First-principles data

formula	symmetry	system	method	remark	ionization potential [eV]
In₄Se₃S	Pm	ultrathin sheet, 1-layer	HISS	doubtful	6.88
Cs₃Te₂Se₂	P-1	(110)-oriented surface, film thickness 8.8 Å	DFT (r2SCAN)	-	3.33
MgCd₄Se₅	Cm	(010)-oriented surface, film thickness 8.6 Å	vdW-DF3-opt2	-	5.97
SrCaCu₂P₂	P-3m1	(11-20)-oriented surface, film thickness 8.0 Å	hybrid DFT (HSE06)	-	3.70
Mg₂Al₂Se₃Te₂	P-3m1	ultrathin sheet, 2 monolayers	rVV10	-	5.20
KMnCl₃	P4/mbm	(100)-oriented surface, film thickness 3.4 Å	BLYP	not the ground state	4.49
CsK₂CdF₅	Immm	(100)-oriented surface, film thickness 8.7 Å	DFT (r2SCAN)	-	6.03
MgHgS₂	Cm	(010)-oriented surface, film thickness 9.4 Å	mTASK	doubtful: the cell's symmetry or starting geometry may have kept it from a lower structure	5.92